First-principles data

compound, space group, system, method, remark, energy of formation [eV]
TiSi₂C₃, "Cm, No. 8", "neutral Si vacancy (site 2 of 4), 48 atoms per supercell, pure elements as reference", DFT-PBEsol, -, 4.73
Cr₄SnSe₈, "F4̄3m, No. 216", "neutral Sn-on-Cr antisite, 26 atoms per supercell, pure elements as reference", DFT-PBEsol, -, 0.31
Ga2SeS, R3m, "neutral Se-on-Ga antisite (next to 1 Ga and 3 Se), 28-atom cell, from the pure elements", r2SCAN+D3(BJ), -, 3.27
ordered In₀.₂Ga₀.₂Al₀.₆P, "P1, No. 1", "neutral Ga vacancy, 40 atoms per supercell, pure elements as reference", DFT-PBEsol, doubtful, 4.47
CaAgZnSi₂, "I4̄m2, No. 119", "neutral Si-on-Zn antisite, 25 atoms per supercell, pure elements as reference", DFT (LDA), doubtful: it includes the strain energy of another functional's geometry, 1.01
CoPt₆Ni₅, "P4/mmm, No. 123", "neutral Pt vacancy (next to 2 Co, 6 Ni and 4 Pt), 48 atoms per supercell, pure elements as reference", DFT-PBEsol, -, 1.98
In4Al4P3As5, Cm, "neutral As-on-P antisite (next to 3 Al and 1 In), 32-atom cell, from the pure elements", DFT-HSE06, -, 0.08
TaWMoSi₆, "I4mm, No. 107", "neutral Ta-on-W antisite, 36 atoms per supercell, pure elements as reference", DFT (LDA), doubtful: it includes the strain energy of another functional's geometry, -0.26
CoNi₂Cu₅, "Pm, No. 6", "neutral Ni-on-Cu antisite (next to 11 Cu and 1 Ni), 32 atoms per supercell, pure elements as reference", DFT-HSE06, doubtful: it includes the strain energy of another functional's geometry, -0.12
Ga₅Al₂As₅Sb₂, "Cm, No. 8", "neutral Sb vacancy (next to 3 Al and 1 Ga), 42 atoms per supercell, pure elements as reference", DFT-HSE06, doubtful: it includes the strain energy of another functional's geometry, 3.06
Ba₃NiSb₂O₉, "P3̄m1, No. 164", "neutral Ba vacancy (site 1 of 2), 30 atoms per supercell, pure elements as reference", r2SCAN+rVV10, doubtful: it includes the strain energy of another functional's geometry, 10.14
Mn₂SCl₂, "C2/m, No. 12", "neutral Cl vacancy, 30 atoms per supercell, pure elements as reference", DFT-r2SCAN, doubtful: it includes the strain energy of another functional's geometry, 4.28
ordered Sn₀.₀₆₂₅Si₀.₄₃₇₅Ge₀.₅, "Amm2, No. 38", "neutral Si vacancy (site 4 of 4), 32 atoms per supercell, pure elements as reference", DFT-HSE06, doubtful: it includes the strain energy of another functional's geometry, 2.86
BaMgAl₂Si, "Imm2, No. 44", "neutral Mg-on-Al antisite (4-fold site), 25 atoms per supercell, pure elements as reference", DFT-HSE06, doubtful: it includes the strain energy of another functional's geometry, -0.11
HfNb2IrO8, Cmmm, "neutral Hf-on-Nb antisite, 24-atom cell, from the pure elements", MACE-MPA-0 (machine-learned potential), -, -2.77
ordered HfSnS₃.₅Se₀.₅, "Pm, No. 6", "neutral S vacancy (site 7 of 7), 24 atoms per supercell, pure elements as reference", rVV10, -, 1.81
W₆PCl₁₇, "Imm2, No. 44", "neutral Cl vacancy (site 2 of 8), 24 atoms per supercell, pure elements as reference", r2SCAN+D3(BJ), -, 3.12
Al₃BN₂P₂, "P3m1, No. 156", "neutral N vacancy (next to 1 B), 32 atoms per supercell, pure elements as reference", DFT-r2SCAN, -, 5.05
VPt₁₄Ni, "P4/mmm, No. 123", "neutral Pt vacancy (site 2 of 5), 32 atoms per supercell, pure elements as reference", DFT-PBEsol, -, 1.02
Ga₅AlP₅Sb, "Pmm2, No. 25", "neutral Ga-on-P antisite (site 2 of 5), 24 atoms per supercell, pure elements as reference", OFR2, doubtful: it includes the strain energy of another functional's geometry, 2.37
Ba₃LaTi₄O₁₂, "P4/mmm, No. 123", "neutral Ba vacancy (site 2 of 3), 40 atoms per supercell, pure elements as reference", MACE-MPA-0 (machine-learned potential), -, 4.04
Ta₄NbMo₃, "Pmmm, No. 47", "neutral Ta vacancy (next to 6 Mo, 2 Nb and 6 Ta), 32 atoms per supercell, pure elements as reference", r2SCAN+SOC, -, 4.20
ScHf₆N₈, "Fm3̄m, No. 225", "neutral interstitial B atom, 60 atoms per supercell, pure elements as reference", DFT-PBEsol, doubtful, 0.51
TiNi₂Al₅, "I4/mmm, No. 139", "neutral interstitial C atom, 32 atoms per supercell, pure elements as reference", DFT-r2SCAN, -, 0.54
MgPb₃Sn₂Te₆, "P1̄, No. 2", "neutral Sn-on-Te antisite (next to 2 Mg, 3 Pb and 1 Sn), 36 atoms per supercell, pure elements as reference", DFT-r2SCAN, -, 2.42
La₂Ni₃P₄, "P4̄m2, No. 115", "neutral P vacancy (3-fold site), 36 atoms per supercell, pure elements as reference", r2SCAN+rVV10, -, 2.24
Ta₃Ru, "Fm3̄m, No. 225", "neutral Ta-on-Ru antisite, 32-atom supercell, Ru-rich conditions", DFT-HSE06, doubtful: it includes the strain energy of another functional's geometry, 0.90
Fr₂MgH₄, "I4/mmm, No. 139", "neutral H vacancy (6-fold site), 35 atoms per supercell, pure elements as reference", r2SCAN+D3(BJ)-ATM, -, 1.21
Cs₂IrClBr₅, "I4mm, No. 107", "neutral Br vacancy (site 1 of 2), 36 atoms per supercell, pure elements as reference", DFT-HSE06, doubtful: it includes the strain energy of another functional's geometry, 1.16
NbSe₂ICl, "P1̄, No. 2", "neutral Se vacancy (site 2 of 2), 30 atoms per supercell, pure elements as reference", rVV10, -, 0.42
Hf2SnS5Se, -, "neutral Hf vacancy (next to 6 S) in a sheet, 27-atom cell, from the pure elements", r2SCAN+SOC, doubtful: it includes the strain energy of another functional's geometry, 7.58
PtAg₁₅, "P6̄m2, No. 187", "neutral interstitial C atom, 32-atom supercell, Pt-rich conditions", DFT-HSE06, doubtful: it includes the strain energy of another functional's geometry, 3.83